formula & symmetry & theory & density of states within about 0.4 eV of the Fermi energy [states/eV per atom] \\
\hline
TaWS$_{3}$Te & P3m1 & r²SCAN+D3(BJ) & 0.366 \\